Computed values

Lu$_2$Mn$_{13}$O$_{16}$ (C2/m) was studied in r2SCAN+U, where its maximum local magnetic moment equals 4.25 Bohr magnetons, its saturation magnetisation μ_0M_s equals 0.16 T and its magnetic energy difference ΔE = E$_{other}$ − E$_{FM}$ (lowest-energy other order) equals -58 meV per magnetic atom.
Within r2SCAN with spin-orbit coupling, Cu$_2$GaAlSe$_4$ (I$\bar{4}$) is found to have a r²SCAN spin-splitting energy ΔE at the CBM of 0.000 meV, a r²SCAN conduction-band-edge Rashba constant of 0.04 eV Å and a valley splitting energy at the top of the valence band with the r2SCAN meta-GGA of 0.000 meV.
Within GGA-PBE, EuAl$_2$C$_2$ (P$\bar{3}$m1) is found to have a formation energy per atom of -0.21 eV per atom.
Within r²SCAN, antifluorite sodium oxide is found to have a net spin moment of 0.00 μ_B/atom.
Within GGA-PBE, Sr$_3$AsN (Pnma) is found to have a computed band-gap energy of 0.66 eV.
V$_3$PtC (Pm$\bar{3}$m) was studied in r²SCAN, where its net spin moment equals 0.00 μ_B/atom.
Within r²SCAN, CsCaNi$_4$As$_4$ (P4/mmm) is found to have a compression modulus of 53 GPa.
SrMnCrO4 (P21/m) was studied in r²SCAN, where its formation energy per atom equals -2.54 eV per atom.
Ba$_3$OsN$_3$ (P6$_3$/m) was studied in r²SCAN, where its net spin moment equals 0.00 μ_B/atom.
Within r2SCAN+rVV10, K$_4$(SO$_4$)Te (R3m) is found to have a density of 2.39 g/cm3, an E$_{hull}$ (compound itself excluded from the hull) of 63 meV atom⁻¹ and a cohesive energy E$_c$ of 3.83 eV per atom.
Within r2SCAN linear response, RbCoO2 (Ama2) (transition: Néel) is found to have a Weiss constant θ from linear-response J$_{ij}$ of -658 K, a width of the magnon spectrum calculated by linear response of 130 meV and a linear-response magnon speed of 47.2 km/s.
Within r2SCAN+rVV10, BeAl$_2$SiAs$_4$ (I$\bar{4}$2m) is found to have a formation energy per atom of -0.42 eV per atom.
GdRhBi (P$\bar{6}$2m) was studied in r²SCAN, where its computed band-gap energy equals 0.00 eV.
Within HSE, Li$_2$Y$_2$CdTe$_5$ (P3m1) is found to have a computed minimum direct band gap of 2.03 eV, a density of 5.01 g/cm3 and an E$_{hull}$ (compound itself excluded from the hull) of 28 meV atom⁻¹.
Within an independent-particle absorption spectrum (r2SCAN+rVV10, shifted to HSE06's gap), LiAlS2 (I-42d) (gap: HSE06, wavelength: 589, thickness: 500) is found to have a computed absorption onset relative to the band gap of 0.72 eV, a polarization anisotropy of the absorption onset of 0.19 eV, an optical absorption coefficient α at 589 nm of 0.00 per μm, a theoretical maximum solar cell efficiency for a film 500 nm thick of 0.0 %, a refractive index at 589 nm of 2.09 and a double refraction for 589 nm light of 0.011.
Hf$_3$Ta$_2$CP$_3$ (P6$_3$/mcm) was studied in r²SCAN, where its V/N equals 14.9 Å^3/atom.
Within HSE, Tl3SiTe3 (R-3) is found to have a computed minimum direct band gap of 1.75 eV.
CuFeBr$_4$ (P$\bar{4}$2c) was studied in r2SCAN+U+rVV10, where its maximal altermagnetic spin-splitting energy equals 0.17 eV, its average altermagnetic spin splitting equals 0.036 eV and its energy of the lowest non-altermagnetic order relative to the lowest altermagnetic order equals 3.3 meV per magnetic atom.
EuCo$_2$P$_2$ (I4/mmm) was studied in r²SCAN, where its maximum local magnetic moment equals 6.74 Bohr magnetons, its saturation magnetisation μ_0M_s equals 1.22 T, its abs((N_↑ − N_↓)/(N_↑ + N_↓)) at E$_F$ equals 37 % and its magnetic energy difference ΔE = E$_{other}$ − E$_{FM}$ (lowest-energy other order) equals 3 meV per magnetic atom.
As measured, MnF3 (C2/c) has a formation enthalpy of -1071.1 kJ/mol (298 K). Within r2SCAN+U, manganese(III) fluoride (C2/m) is found to have a formation energy per atom of -2.66 eV per atom.
Within r²SCAN, Tl7CuF9 (C2/m) is found to have a V/N of 20.3 Å^3/atom.
Within r2SCAN+rVV10, OsO$_2$F (C222$_1$) is found to have a formation energy per atom of -1.36 eV per atom.
Within HSE, Cd$_5$(BO$_3$)$_3$Cl (Cm) is found to have a computed band-gap energy of 3.52 eV.
Mo$_8$P$_5$ (Pm) was studied in r²SCAN, where its net spin moment equals 0.00 μ_B/atom.